Calculated properties

| Compound | Symmetry | Theory | Volume [Å³ per atom] |
|---|---|---|---|
| Bi15CuTi15MoO56 | C2, no. 5 | r2SCAN meta-GGA | 13 |
| Ba3Sc4O9 | R-3 | HSE06 hybrid DFT | 14 |
| La2N3 | I-43d | r2SCAN meta-GGA | 15 |
| K2NaBiO4 | P2/c, no. 13 | r2SCAN+rVV10 | 15 |
| Al2BiSb | Pmc21 | r2SCAN meta-GGA | 31 |
| HfNi | Pnma, no. 62 | r2SCAN meta-GGA | 16 |
| Er3Sb5O12 | I-43m | r2SCAN meta-GGA | 15 |
| Hf10Pt3B17 | P-3m1 | r2SCAN meta-GGA | 11 |